First-principles data

Crystal, System, Theory, Remark, Result
geminal-silanol-terminated α-quartz SiO₂(0001) (9.7 OH nm⁻²), "etch step (*O)SiF3 + H(g) → *O• + SiHF3(g) (H• breaking the last Si-O back bond, from the Si side; once the site has reacted with 1 HF), 1.44 nm² cell", r2SCAN+rVV10, charges from the smooth valence density, Bader charge of the reacting O atom at the transition state -0.97 e; Bader charge of the reacting Si atom at the transition state 3.13 e; Bader charge of the reacting H atom at the transition state -0.59 e
clean MgO(100), "reaction MgCl2* + NMe3(g) → MgCl2(NMe3)* at a top Mg atom (originally bonded to 5 O), 1.41 nm² cell", ωB97M-V//r2SCAN+rVV10, not checked against measurements; a state may be metastable, ligand-uptake reaction energy -0.84 eV